{"formula": "P4mm PbTiO3(001) ferroelectric capacitor with SrO-terminated SrRuO3(001) top and bottom electrodes in short circuit", "case": "17 cation planes thick, ending in TiO2, at -3% biaxial strain, cubic perovskite SrRuO3 strained to fit the film, abrupt single-domain model", "xc": "PBEsol on r²SCAN+rVV10 geometries", "remark": "not checked against measurements; sensitive to spin; carriers spilled into the film in r2SCAN+rVV10, so barriers and fields reflect a pinned band edge, not the interface", "out-of-plane electric field in the film (negative if it opposes the polarization) [MV/cm]": -6.8}
{"formula": "low quartz (silica)", "case": "(N_O + Mg_Si) complex, charge +1, spin 1, about C1 symmetry, nucleus: Si with 4 O at 1.59 to 1.83 Å, 2.92 Å from the atom with the most spin", "xc": "hybrid DFT (HSE06)", "net spin on the atom (in its Voronoi cell) [electrons]": 0.021, "net s spin on the atom (in its PAW sphere) [electrons]": 0.003, "net p spin on the atom (in its PAW sphere) [electrons]": 0.006, "net d spin on the atom (in its PAW sphere) [electrons]": 0.005}
{"formula": "zinc-blende GeSi", "case": "Ta_Ge, ordered model, charge -1, 2 unpaired electrons, no free-carrier scattering, 1e20 defects/cm³", "xc": "HSE06 (partly with r²SCAN force constants) + T-matrix and Boltzmann transport", "remark": "the same calculation in r2SCAN missed its lab check on dopants that give free carriers; leaves out scattering by the defect's spin or reorientation; from a small supercell, whose images affect the defect strongly; the real, disordered material conducts heat much less well", "lattice thermal conductivity at 200 K [W/(m K)]": 53.7, "lattice thermal conductivity at 400 K [W/(m K)]": 32.5, "lattice thermal conductivity at 600 K [W/(m K)]": 24.9}
{"formula": "short-circuited metal-ferroelectric-metal capacitor with (001)-oriented Pca21 Hf0.5Zr0.5O2 and IrAl(110) electrodes", "case": "8 cation planes thick, ordered alloy, CsCl-type IrAl strained to fit the film, abrupt single-domain model, polarization counted from cubic fluorite, polarized from bottom to top, with one O moved from the film's outermost layer into the electrode at the bottom interface, one per 79 Å², neutral cell", "xc": "r²SCAN+rVV10", "remark": "not checked against measurements", "distance from the moved O to the nearest Al (after relaxation) [Å]": 1.76}
{"formula": "shorted MIM structure with TiC(001) plates and a (001)-oriented P4mm BaTiO3 insulator", "case": "16 cation planes thick, ending in TiO2 below and BaO above, rock-salt TiC strained to fit the film, abrupt single-domain model, polarized away from the top interface, at the interface that the polarization points toward", "xc": "r²SCAN+rVV10", "remark": "not checked against measurements; the electrode is strained by up to 8.2%", "distance from the film's outermost cations to the electrode's first plane [Å]": 2.14, "buckling of the electrode's first plane [Å]": 0.23, "Bader charge of the nearer half of the electrode [e/nm²]": 0.38, "mean Bader charge of the film's outermost O [e]": -1.28, "greatest height of the film's O beyond its outermost cations [Å]": -0.01}
{"formula": "MeSH adsorbed on bare α-Al2O3(0001)", "case": "coverage 0.73 per nm², intact", "xc": "r²SCAN+rVV10", "remark": "not checked against measurements", "adsorption energy (negative if bound) [eV]": -1.33}
{"formula": "non-crystalline InGaZnO4 formed by cooling at 270 kelvin per picosecond", "case": "Ga atom (neighbours O at 1.84, 1.85, 1.99 and 2.10 Å; nearest metal In at 2.98 Å; 2.04 Å from the defect) with the most spin in its sphere at an O vacancy (charge +1; the missing O was bonded to 2 In and 1 Ga; nearest metals Ga at 2.0 Å, In at 2.3 Å, In at 2.6 Å, Zn at 2.8 Å and In at 3.1 Å)", "xc": "HSE06 on r²SCAN geometries", "remark": "not checked against measurements; a learned potential made the glass; this method's Ga and In couplings were 30 to 70% too small in two measured radicals; the isotropic part lacks core polarization; this form is never the stable one in HSE06", "isotropic ⁶⁹Ga hyperfine coupling [MHz]": 872, "principal ⁶⁹Ga hyperfine value (smallest in size) [MHz]": 844, "principal ⁶⁹Ga hyperfine value (middle in size) [MHz]": 844, "principal ⁶⁹Ga hyperfine value (largest in size) [MHz]": 928}
{"formula": "BaPtCd2", "sg": "Cmcm", "case": "r2SCAN structure, axes a < c < b", "xc": "DFT (PBEsol)", "mean Fermi velocity [×10⁵ m/s]": 5.94}
{"formula": "EtSH adsorbed on bare β-Mo2N(001)", "case": "coverage 0.69 per nm², intact", "xc": "vdW-DF2", "remark": "the same calculation in r2SCAN+rVV10 missed its lab check; the surface is metastable, as it has a lower form; at best metastable, as a reacted form is lower in r2SCAN+rVV10", "adsorption energy (negative if bound) [eV]": -0.89}
{"formula": "the third transition state in the aqueous cleavage of the Sn-O bond of Sn(CH3)(OH)2-OSn(OH)2CH3 (a cluster model of a tin-oxo resist) by oxalic acid", "case": "3 further explicit waters, etchant at 1 mol/L, a path on which the metal first binds the new group; at this point: 2 H transfers", "xc": "ωB97M-V/SMD//B3LYP-D4", "Sn-O Wiberg bond order (bond to the leaving group)": 0.51, "intrinsic atomic orbital charge on the central Sn [e]": 1.84, "intrinsic atomic orbital charge on the leaving O [e]": -0.98}
{"formula": "β-Si3N4(0001) surface with OH and NH densities of 6.0 and 6.0 nm⁻², respectively", "case": "reaction O-H* + MoO2(acac)2 → O-MoO2(acac)* + Hacac (MoO2(acac)2 = bis(acetylacetonato)dioxomolybdenum), 1.50 nm² cell, gas at 10 Pa", "xc": "transition-state theory on optB88-vdW//r²SCAN+rVV10", "remark": "r2SCAN+rVV10 missed its lab check on sticking probabilities; the slab has a lower form", "Arrhenius activation energy of the reaction from the adsorbed state (250 °C) [eV]": 0.64, "log10 of the rate constant of the reaction from the adsorbed state in s⁻¹ (250 °C)": 6.4, "log10 of the reverse rate constant in s⁻¹ (250 °C)": 9.1, "log10 of the reaction probability per collision (250 °C)": 0.0}
{"formula": "gas-phase reaction Ge(OMe)4 + H2S → Ge(OMe)3(SH) + MeOH", "xc": "PBE0-D3(BJ)", "remark": "not checked against measurements; the barrier from the reactants' complex may be much higher", "activation enthalpy at 298 K (one step, from separated reactants) [kJ/mol]": 56.2, "activation entropy at 298 K and 1 bar (one step, from separated reactants) [J/(mol K)]": -162}